Simulation summary

Pb gate on amorphous Al2O3; DFT (r2SCAN) (remark: a learned potential made the glass; this method failed a lab check: effective work function on HfO₂); metal gate effective work function: 4.16 eV
cubic SrF2(111)/trigonal CaMg2Sb2(0001); r2SCAN+rVV10; work of separation: 0.604 J/m^2; shortest nearest-neighbour distance across the interface: 1.98 Å; interfacial dipole: -0.408 eV
tetragonal V5Si3(100)/cubic TiW(100) [bcc (100)]; r2SCAN+rVV10; work of separation: 5.59 J/m^2; shortest nearest-neighbour distance across the interface: 2.56 Å; junction contact potential: 0.0204 eV
Sc3Hf gate on amorphous HfO2; DFT (r2SCAN) (remark: a learned potential made the glass; this method failed a lab check: effective work function on HfO₂); metal gate effective work function: 3.31 eV